DFT results

Ba2Cu2HfS5 (C2/m, #12), (010) face, 7.8 Å thin film
functional: vdW-DF-C09
ionization potential: 4.02 eV

USeO5 (P21/m, #11), freestanding sheet, 1-layer slab
functional: HISS
calculated lowest direct bandgap: 5.570 eV
hole eff. mass (directional harmonic avg.): 2.658 m0

niobium digermanide (P6422, #181), (0001) face, 11.3 Å thin film
functional: HSE12
remark: doubtful: it includes the strain energy of another functional's geometry
E_surf: 2.13 J/m2

ordered Sr0.75Ca0.25S (P4/mmm, #123)
functional: AM05
remark: doubtful: it includes the strain energy of another functional's geometry
formation enthalpy: -2.25 eV/atom

Sc4Zr5 (I4/mmm, #139)
functional: vdW-DF3-opt1
DOS within ~0.4 eV of EF: 1.373 states/eV per atom

CdZnS2 (I-42d), (110) surface, 7.9 Å film
functional: HSE12s
calculated lowest direct bandgap: 3.143 eV

Y2C3N6 (C2/m, #12)
functional: DFT (PBEsol)
average electron effective mass: 0.78 m0

Ti2TaNb3 (P-1), (010) surface, 10.7 Å film
functional: DFT (r2SCAN)
vacuum work function: 3.68 eV